DFT results

## a-Si3N4 with 4.3 NH2/nm² and 4.3 NH/nm², reaction N-H* + Ru(EtCp)2 → N-Ru(EtCp)* + EtCpH (Ru(EtCp)2 = bis(ethylcyclopentadienyl)ruthenium) at a full inhibitor layer of 1,2,4-triazole (bound by triazole + NH2* → C2H2N3* + NH3; 3.4 per nm²), less one molecule per cell,, 10 Pa gas pressure, 1.16 nm² cell
transition-state theory on HSE06-D3(BJ)//r2SCAN+rVV10 results
remark: not checked against measurements; its edge-sharing tetrahedra may be unusually reactive; one patch of a glass that a learned potential made; the slab has a lower form; with estimated vibrations
log10 of the net rate per site in s⁻¹, ignoring competing reactions (150 °C): -27.3
log10 of the net rate per site in s⁻¹, ignoring competing reactions (250 °C): -22.4
log10 of the net rate per site in s⁻¹, ignoring competing reactions (350 °C): -19.0

## the reaction 3 RhH(PF3)4(g) + 4 SiH4(g) → Rh3Si4(s) + 12 PF3(g) + 19/2 H2(g)
RPBE//rev-vdW-DF2 results
remark: this method missed its lab check, putting depositions too far uphill
electronic reaction energy: -0.19 eV
reaction free energy with each gas at 1 bar (200 °C): -10.68 eV
reaction free energy with each gas at 1 bar (300 °C): -12.64 eV
reaction free energy with each gas at 1 bar (400 °C): -14.59 eV

## second transition state in the aqueous cleavage of the Si-O bond of Si(OH)3-OSiH3 (a cluster model of SiO2) by water (helped by H2PO4⁻), 3 further explicit waters, etchant at 1 mol/L, associative path; at this point: H transfer
ωB97M-V/SMD//B3LYP-D4 results
Si-O Wiberg bond order (bond to the leaving group): 0.55
intrinsic atomic orbital charge on the central Si: 1.86 e
intrinsic atomic orbital charge on the leaving O: -1.02 e

## InGaZnO4 in the amorphous phase, Zn atom (bonded to 4 O; 2.85 Å from the defect) at an O vacancy (charge 0; the missing O was bonded to 2 Ga and 1 Zn; nearest metals Ga at 1.4 Å, Ga at 1.5 Å, Zn at 2.8 Å, In at 2.9 Å and In at 3.4 Å)
r2SCAN results
remark: not checked against measurements; a learned potential made the glass; includes a lasting rearrangement of the glass; with the core hole its sign may differ
initial-state Zn 1s binding-energy shift (relative to its element's mean in the defect-free film): 0.30 eV
initial-state Zn 1s binding-energy shift (relative to the same atom without the defect): -0.21 eV

## the reaction RuO3* → RuO2* + O* on Ru(10-11)
optB88-vdW//rev-vdW-DF2 results
remark: the same calculation in rev-vdW-DF2 missed its lab check
activation barrier from the adsorbed reactant: 0.10 eV
energy of the transition state relative to the gas-phase reactant: -5.47 eV

## isolated neutral Na–Mg atom pair, for the lowest-energy unrestricted determinant found
scalar-relativistic r2SCAN results
net number of unpaired spins (0.8 Å apart): 1
net number of unpaired spins (0.9 Å apart): 1
net number of unpaired spins (1 Å apart): 1
net number of unpaired spins (1.1 Å apart): 1
net number of unpaired spins (1.2 Å apart): 1
net number of unpaired spins (1.3 Å apart): 1

## bare W(110), (tert-butylimido)tris(dimethylamido)tantalum adsorbed on a full inhibitor layer of aniline (bound by aniline → C6H6N* + ½ H2; 2.0 per nm²), less one molecule per cell,, 1.48 nm² cell, gas at 10 Pa
transition-state theory on rev-vdW-DF2//r2SCAN+rVV10 results
remark: not checked against measurements; with estimated vibrations
log10 of the equilibrium fractional coverage by the intact molecule, ignoring reactions (250 °C): -0.4

## pristine monoclinic ZrO2(-111), N atom (in C6H18N3Zr; bonded to 2 C and Zr, and to Zr of the surface; N-C 1.46 to 1.47 Å, N-Zr 2.24 Å, N-surface Zr 2.32 Å) of reacted Zr(NMe2)4 (split into C6H18N3Zr (on O and Zr) and C2H6N (on Zr)), 0.75 nm⁻² coverage
r2SCAN+rVV10 results
remark: other products may be lower
height above the adsorbate-free surface's top heavy atom: 1.4 Å

## AlMe2Cl adsorbed on amorphous SiO2 with 4.1 OH per nm², 0.69 intact molecules per nm²
ωB97M-V//r2SCAN+rVV10 results
remark: the same calculation in r2SCAN+rVV10 missed its lab check; one small patch, and a learned potential made the glass; the surface is metastable, as it has a lower form
adsorption energy (against half a free [AlMe2Cl]2 molecule): -0.82 eV

## AlSb (space group F-43m), vacancy on Al's site, charge -3, no free-carrier scattering, 1e20 defects/cm³
HSE06 (partly with r2SCAN force constants) + T-matrix and Boltzmann transport results
remark: the same calculation in r2SCAN missed its lab check on dopants that give free carriers; the defect's scattering is probably a little low; the change in the bonds probably reaches beyond the atoms calculated; from a small supercell, whose images affect the defect strongly; a lower structure may have been missed; this charge state may not be the stable one
reduction of the lattice thermal conductivity at 300 K: 73 %
added thermal resistivity at 300 K: 39 m K/kW

## amorphous In-Ga-Zn-O (In:Ga:Zn = 1:3:2), In atom (bonded to 5 O; 2.56 Å from the defect) at an O vacancy holding one H (charge +1; as H on metal; the missing O was bonded to 2 In, 1 Ga and 1 Zn; nearest metals Ga at 1.7 Å, In at 2.1 Å, In at 2.6 Å, Zn at 2.6 Å and Ga at 3.7 Å)
r2SCAN results
remark: not checked against measurements; a learned potential made the glass; without the cell's charged background, about 0.2 eV higher per unit of positive charge; with the core hole its sign may differ
initial-state In 1s binding-energy shift (relative to its element's mean in the defect-free film): 0.71 eV
initial-state In 1s binding-energy shift (relative to the same atom without the defect): 0.52 eV

## H interstitial in 1:4:1 (In:Ga:Zn) amorphous In-Ga-Zn oxide, 174-atom supercell, sample 6, EF at the CBM, referenced to ½H2
r2SCAN results
remark: a learned potential made the glass; not checked against measurements
formation energy at the most stable site (charge +1): -0.94 eV
formation energy at the most stable site (charge -1, counting only the hydride at -1): 0.23 eV